DFT results

An O atom (bonded to 3 In and 1 Zn; 3.20 Å from the defect) at an O vacancy holding two H (charge 0; as two H on metals; the missing O was bonded to 1 In, 1 Ga and 1 Zn; nearest metals Zn at 2.6 Å, In at 2.6 Å, Ga at 2.7 Å, Zn at 2.9 Å and Zn at 3.2 Å) in low-density amorphous InGaZnO4 (5.53 g/cm³) was studied in LAK on r²SCAN geometries (remark: such values missed their lab check; a learned potential made the glass), where its C_Q (e²qQ/h) of ¹⁷O equals 1.93 MHz.
Within HSE06 on r²SCAN geometries, an O atom (bonded to 2 In and 1 Ga; 2.26 Å from the defect) at an O vacancy holding two H (charge +2; as one H on metal and a hydroxyl; the missing O was bonded to 4 In; nearest metals In at 2.0 Å, In at 2.3 Å, In at 2.4 Å, In at 2.7 Å and In at 3.6 Å) in amorphous In-Ga-Zn oxide (In:Ga:Zn = 2:1:1) (remark: such values missed their lab check; a learned potential made the glass) is found to have a C_Q (e²qQ/h) of ¹⁷O of 5.07 MHz.
Within r²SCAN with semicore states, an O atom (bonded to 2 In and 2 Zn at 1.95 to 2.27 Å) in amorphous In-Ga-Zn-O (In:Ga:Zn = 5:1:6) (defect-free, quenched sample 1) (remark: such values missed their lab check; a learned potential made the glass) is found to have a C_Q (e²qQ/h) of ¹⁷O of 1.18 MHz.
An O atom (bonded to 1 Ga and 3 Zn; 2.98 Å from the defect) at an O vacancy (charge 0; the missing O was bonded to 2 Ga and 1 Zn; nearest metals Ga at 1.4 Å, Ga at 1.6 Å, Zn at 1.7 Å, Zn at 3.3 Å and Zn at 3.4 Å) in amorphous GaZnO_x (Ga/Zn = 1/5) was studied in LAK on r²SCAN geometries (remark: such values missed their lab check; a learned potential made the glass; the sign means little, as η is near 1), where its C_Q (e²qQ/h) of ¹⁷O equals -1.79 MHz.